Simulation summary

When LiMnFeO₄ (space group Imma) is calculated with r2SCAN+U, the formation energy is -1.94 eV per atom.